| Crystal | Space group | Case | Method | Remark | Result |
|---|---|---|---|---|---|
| WSi2 | I4/mmm | C11b structure, in tension along [100], other stresses relaxed | DFT (r2SCAN) | past the first instability in r2SCAN | min. Si-Si distance at max. stress (neighbors defined at zero strain) 2.5 angstrom; max. Si-Si interatomic distance at max. stress (zero-strain neighbor list) 2.76 angstrom; min. W-Si distance at max. stress (neighbors defined at zero strain) 2.59 angstrom; max. W-Si interatomic distance at max. stress (zero-strain neighbor list) 2.72 angstrom |
| Si | Fd-3m | ordered Ga-for-Si substitution (1 per 16 Si sites), neutral Si15Ga cell of symmetry F-43m, in tension along [111], other stresses relaxed | DFT (r2SCAN) | - | min. Si-Si distance at max. stress (neighbors defined at zero strain) 2.37 angstrom; max. Si-Si interatomic distance at max. stress (zero-strain neighbor list) 2.87 angstrom; min. Si-Ga distance at max. stress (neighbors defined at zero strain) 2.49 angstrom; max. Si-Ga interatomic distance at max. stress (zero-strain neighbor list) 2.70 angstrom |